Computed values

## Sr2Pt2InSi [#99]
DFT (r2SCAN) results
density: 7.778 g/cm³
mean distance to the nearest neighbour: 2.779 Å
lattice constant a: 4.542 Å
lattice constant c: 7.331 Å
mean distance from the Pt site to its 2 nearest neighbours: 2.478 Å

## Sn4S3Se [#139]
DFT (r2SCAN) results
density: 5.342 g/cm³
mean distance to the nearest neighbour: 2.907 Å
lattice constant a: 5.870 Å
lattice constant c: 11.73 Å
mean distance from the Sn site to its 6 nearest neighbours: 2.934 Å

## ZnGeS2 [P3m1]
r2SCAN+rVV10 results
density: 4.132 g/cm³
mean distance to the nearest neighbour: 2.381 Å
lattice constant a: 3.777 Å
lattice constant c: 6.573 Å
mean distance from the S site to its first shell of neighbours: 2.412 Å

## TiSi3O8 [Pmmm]
DFT (r2SCAN) results
density: 4.237 g/cm³
mean distance to the nearest neighbour: 1.785 Å
lattice constant a: 2.729 Å
lattice constant b: 6.098 Å
lattice constant c: 6.125 Å
mean distance from the Ti site to its 6 nearest neighbours: 1.904 Å

## CuInSnSe4 [#82]
DFT (r2SCAN) results
density: 5.372 g/cm³
mean distance to the nearest neighbour: 2.471 Å
lattice constant a: 5.778 Å
lattice constant c: 11.35 Å
mean distance from the In site to its 4 nearest neighbours: 2.615 Å
lab value: CuInSnSe4 (tetragonal): density = 5.58 g/cm³ (calculated from X-ray cell)

## AgHg2ScSe4 [#121]
DFT (r2SCAN) results
density: 6.324 g/cm³
mean distance to the nearest neighbour: 2.614 Å
lattice constant a: 6.126 Å
lattice constant c: 12.17 Å
mean distance from the Sc site to its 4 nearest neighbours: 2.580 Å

## BaVO2 [R-3m]
DFT (r2SCAN) results
remark: not the ground state
density: 6.450 g/cm³
mean distance to the nearest neighbour: 2.328 Å
lattice constant a: 3.416 Å
lattice constant c: 16.83 Å
mean distance from the Ba site to its 6 nearest neighbours: 2.669 Å

## Ga2SbAs [#156], superlattice period 3 + 3
DFT (r2SCAN) results
density: 5.413 g/cm³
mean distance to the nearest neighbour: 2.522 Å
lattice constant a: 4.178 Å
lattice constant c: 20.46 Å
mean distance from As to its 4 nearest neighbours: 2.511 Å
mean distance from Sb to its 4 nearest neighbours: 2.609 Å

## FeTaF6 [#225]
DFT (r2SCAN) results
density: 4.500 g/cm³
mean distance to the nearest neighbour: 1.973 Å
lattice constant a: 8.030 Å
mean distance from the Ta site to its 6 nearest neighbours: 1.962 Å

## WGeO4 [I41md]
DFT (PBEsol) results
density: 8.219 g/cm³
mean distance to the nearest neighbour: 1.971 Å
lattice constant a: 6.463 Å
lattice constant c: 6.201 Å
mean distance from W to its 6 nearest neighbours: 1.986 Å

## B2 AuMg [#221]
DFT (r2SCAN) results
density: 10.50 g/cm³
mean distance to the nearest neighbour: 2.833 Å
lattice constant a: 3.271 Å
mean distance from the Mg site to its 8 nearest neighbours: 2.833 Å
lab value: a = 3.266 Å (CsCl type (B2))

## La2Cr4Si3GeC2 [I4mm]
DFT (r2SCAN) results
density: 6.078 g/cm³
mean distance to the nearest neighbour: 2.312 Å
lattice constant a: 5.698 Å
lattice constant c: 11.22 Å
mean distance from Si to its 14 nearest neighbours: 2.936 Å
mean distance from Ge to its 14 nearest neighbours: 2.958 Å